Simulation summary

Crystal & Symmetry & Case & Method & Remark & ¹H isotropic hyperfine coupling constant [MHz] & ¹H anisotropic hyperfine constant b (A∥ = a + 2b) [MHz] & Spin-up minus spin-down electron count in the atom's Voronoi cell [electrons] \\
\hline
zinc-blende gallium arsenide & F-43m & complex formed by Ga-site Mg and the H interstitial (Mg_Ga–H_i), charge -1, spin 1/2, about Cs symmetry, nucleus: H with 1 As at 1.71 Å and 1 Mg at 2.08 Å, part of the defect and with the most spin & DD-PBE0 on HSE06 geometries & this charge is never the stable one; not fully relaxed & 365 & -0.70 & 0.208 \\
HfO2 & Pca21 & Ti on Hf's site next to interstitial H, charge -2, spin 1/2, about C1 symmetry, nucleus: H with 3 Hf at 1.95 to 2.54 Å and 2 O at 2.12 to 2.14 Å, part of the defect, 2.62 Å from the atom with the most spin & DD-PBE0 on HSE06 geometries & the electron may be partly the host's own & -1.19 & 4.85 & 0.008 \\